Simulation summary

At the r2SCAN level, LaMg4Zn [P-62m, #189] shows a per-atom electron population of the occupied La(5d) states of 3.3, an occupied La 5d band centre relative to EF of -1.27 eV, a per-atom electron population of the occupied La(4f) states of 0.1, an occupied La 4f band centre relative to EF of -0.86 eV, a per-atom electron population of the occupied Zn(3d) states of 10 and an occupied Zn 3d band centre relative to EF of -7.43 eV. At the r2SCAN+rVV10 level, C17H15NO4 [P-1, #2] shows a per-atom electron population of the occupied N(2p) states of 3.3 and an occupied N 2p band centre relative to the VBM of -6.63 eV. At the r2SCAN level, EuZnGe [P63/mmc] shows a per-atom electron population of the occupied Ge(4s) states of 1.4, an occupied Ge 4s band centre relative to EF of -8.56 eV, a per-atom electron population of the occupied Ge(4p) states of 3.5 and an occupied Ge 4p band centre relative to EF of -2.20 eV. At the r2SCAN level, Ti2FeGe2 [C2/m, #12] shows a per-atom electron population of the occupied Ge(4p) states of 3.2 and an occupied Ge 4p band centre relative to EF of -3.68 eV. At the r2SCAN+rVV10 level, LiTlSnTe2 [C2/m, #12] shows a per-atom electron population of the occupied Tl(6s) states of 1.9, an occupied Tl 6s band centre relative to the VBM of -5.03 eV, a per-atom electron population of the occupied Tl(6p) states of 1.2, a per-atom electron population of the occupied Sn(5s) states of 1.7, an occupied Sn 5s band centre relative to the VBM of -6.26 eV and a per-atom electron population of the occupied Sn(5p) states of 2.0. At the r2SCAN+U+rVV10 level, CaFe2Cl8 [C2/c, #15] shows a per-atom electron population of the occupied Fe(3d) states of 5.8, an occupied Fe 3d band centre relative to the VBM of -5.16 eV, a per-atom electron population of the occupied Cl(3p) states of 5.6 and an occupied Cl 3p band centre relative to the VBM of -1.40 eV. At the r2SCAN+rVV10 level, TaNi2Te2Se [P2_1/m, #11] shows a per-atom electron population of the occupied Ni(3d) states of 8.9, an occupied Ni 3d band centre relative to EF of -1.98 eV, a per-atom electron population of the occupied Ta(5d) states of 4.1, an occupied Ta 5d band centre relative to EF of -3.12 eV, a per-atom electron population of the occupied Te(5s) states of 1.8 and an occupied Te 5s band centre relative to EF of -11.69 eV. According to r2SCAN, NaLaScSbO6 [Pc, #7] has a per-atom electron population of the occupied La(5d) states of 1.1, an occupied La 5d band centre relative to the VBM of -2.20 eV, a per-atom electron population of the occupied La(4f) states of 0.2, an occupied La 4f band centre relative to the VBM of -1.34 eV, a per-atom electron population of the occupied Sc(3d) states of 1.2 and an occupied Sc 3d band centre relative to the VBM of -2.34 eV.